Calculated properties

At the PBE level, Mg4SSeTe2 (space group P4mm) shows a unit-cell edge length a of 4.042 Å, a c-axis lattice parameter of 11.40 Å, a density of 4.133 g cm⁻³, an average nearest-neighbor distance ⟨dNN⟩ of 2.663 Å and a nearest-neighbor distance averaged over Mg atoms of 2.603 Å.
At the r2SCAN+D3(BJ) level, a 2D sheet of BiSbSeTe2 (180°-twisted bilayer, Te-on-Se stacking) shows a unit-cell edge length a of 4.236 Å, an average nearest-neighbor distance ⟨dNN⟩ of 3.010 Å, a thickness between the outermost atoms of 17.47 Å and a vertical separation of the two layer centers of 10.32 Å.
At the PBE level, tetragonal ScCdInC2 (space group P-4m2, No. 115) shows a unit-cell edge length a of 3.922 Å, a c-axis lattice parameter of 5.637 Å, a density of 5.672 g cm⁻³, an average nearest-neighbor distance ⟨dNN⟩ of 2.407 Å and an average distance from Cd to its 10 nearest neighbors of 2.657 Å.
According to rev-vdW-DF2, a 2D sheet of Ge2SbScSe5 (parallel-stacked bilayer, Se on top of Se) has a unit-cell edge length a of 3.965 Å, an average nearest-neighbor distance ⟨dNN⟩ of 2.759 Å, a thickness between the outermost atoms of 29.83 Å and a vertical separation of the two layer centers of 16.71 Å.